formula; symmetry; system; functional; surface energy [J/m²]
ordered W₀.₅Mo₀.₅Si₂ (100); Cmmm; film thickness 4.5 Å; r²SCAN; 2.33
HfSiO₄ (010); Cmmm; film thickness 12.9 Å; LDA; 1.54